- MoGaSi (Fdd2): r²SCAN modulus of elasticity in shear 118 GPa, Young's modulus 293 GPa
- tetragonal Y₃Ni₈Ge₈ (I4/mmm), (100) surface plane, no spin: r²SCAN surface energy per unit area 1.32 J m-2
- monoclinic Hf₄ZrC₄N (C2/m): r²SCAN volume per atom 12.4 Å³/atom
- tetragonal Y₂VO₄(AsO₄) (I-4m2): r²SCAN modulus of elasticity in shear 56 GPa, Young's modulus 148 GPa
- orthorhombic Ga₄Sb₂O₉ (Pbam), carriers: electrons: HSE06 with spin-orbit coupling where it matters, at 300 K n-type DOS effective mass m_d* at the HSE06 level 0.72 m₀
- Pb8Tb18CoI18 (P-3m1): r²SCAN+rVV10 mass density 7.27 g/cm^3, signed distance to the hull of all other phases (positive above) 30 meV atom⁻¹, D(E_F) 0.28 per eV per atom
- tetragonal TiGeSe (P4/nmm): r²SCAN mass density 6.47 g/cm^3, E_coh 4.55 eV atom⁻¹, D(E_F) 0.236 per eV per atom
- EuCu6HfSb6F42 (R-3): r²SCAN volume per atom 15.6 Å³/atom
- monoclinic Sr₄Ru₇Sb₈ (C2/m): r²SCAN ΔE_f -0.53 eV atom⁻¹
- triclinic Mg₄Fe₈SiO₄(SO₄)₇F₈ (P1): r²SCANh band gap calculated with the r2SCANh hybrid functional 0.33 eV
- tetragonal Ba₄SrH₄(CN₂)₃ (P4/mbm), gap: HSE06, wavelength: 589, thickness: 500: r²SCAN computed Kane energy parameter of the lowest vertical band-to-band transition 0.00 eV
- orthorhombic potassium trithiostannate (Pnma): the study of doping limits (r²SCAN, against HSE06's band edges) p-type Fermi level limit above E_v 0.07 eV, E_CBM − E_pin for n-type doping -0.27 eV, larger of the doping-limit offsets E_C − E_lim(n) and E_lim(p) − E_V 0.07 eV
- orthorhombic CsLaMgTe₃ (Cmcm): r²SCAN+rVV10 mass density 4.71 g/cm^3, signed distance to the hull of all other phases (positive above) 7 meV atom⁻¹, E_coh 3.89 eV atom⁻¹
- hexagonal gallium mononitride: DD-RSH-CAM with spin-orbit coupling computed smallest vertical gap relative to the band gap E_g, both from DD-RSH-CAM 0.00 eV
- Zr2Nb2C3 (C2/m): r²SCAN volume per atom 13.8 Å³/atom
- orthorhombic AlSiCN (Pmn2₁): HSE06 computed bandgap 2.32 eV
- hexagonal BaZn(BO₃)F (P-6): r²SCAN mass density 4.89 g/cm^3, signed distance to the hull of all other phases (positive above) 8 meV atom⁻¹, E_coh 5.54 eV atom⁻¹
- hexagonal Li₃Ga₂N₃ (P6₃mc): the study of doping limits (r²SCAN, against HSE06's band edges) p-type Fermi level limit above E_v 0.97 eV, E_CBM − E_pin for n-type doping 0.56 eV, min(n-type doping limit below CBM, p-type doping limit above VBM) 0.56 eV
- hexagonal barium metastannate (P6₃/mmc): the study of doping limits (r²SCAN, against HSE06's band edges) p-type Fermi level limit above E_v 1.12 eV, E_CBM − E_pin for n-type doping -0.39 eV
- orthorhombic Ca₂ZnTiO₅ (Pnma): r²SCAN+rVV10 mass density 4.11 g/cm^3, signed distance to the hull of all other phases (positive above) 42 meV atom⁻¹, E_coh 5.82 eV atom⁻¹
- monoclinic Y₂Hf₃N₆ (C2/m): r²SCAN B_0 187 GPa
- orthorhombic La₄Au₃Ge (Pmm2): r²SCAN (remark: the magnetic order is undecided) maximum local moment m_max 0.05 μ_B, magnetization 0.01 T, absolute value of the spin polarization at E_F 2 %, energy of the lowest non-ferromagnetic order relative to the ferromagnetic state 1 meV per magnetic atom
- monoclinic Pd₅PtSnSi₂ (Pm): r²SCAN modulus of elasticity in shear 49 GPa, Young's modulus 135 GPa
- Sc2Mn3Al9 (Cmcm), double counting: fixed, kelvin: 600: r²SCAN+DMFT at 600 K with a fixed double counting magnetic-ion contribution to the states at the poorer edge of the DMFT gap (0 if there is no gap or a wide band sets it) 0.00 %